Computed values

Within r²SCAN-D4//rev-vdW-DF2, solid Ca(C11H21N2)2 (C11H21N2 has SMILES CC(=CC(C)=NC(C)C)[N-]C(C)C) (molecular crystal, SG C2/c, 6 f.u./primitive cell) (remark: the same calculation in rev-vdW-DF2 missed its lab check on differences between like compounds) is found to have a static sublimation energy (no vibrations) of 133.6 kJ/mol, a sublimation enthalpy at 298 K (estimated as the static energy minus 2RT) of 128.6 kJ/mol and a D4 dispersion part of the static sublimation energy of 93.7 kJ/mol.
Within r²SCAN+rVV10, the band of the antisymmetric C-H stretch of CH3 bonded to N (the lower in wavenumber of 2 such; 5 modes per cell) at the reacting site after the step Zr-O-H* + Hf(NMe2)4 → Zr-O-Hf(NMe2)3* + HNMe2 (earlier: ZrCl4 binds at O-H and loses Cl as HCl, then H2O replaces the grafted group's Cl with OH, releasing HCl (three times)) on SiO2(101) (α-cristobalite, 4.9 single silanols/nm²) (1.6 nm² surface cell) (remark: not checked against measurements; the product may have lower forms) is found to have an infrared intensity (per cell, field normal to the surface) of 64 km/mol.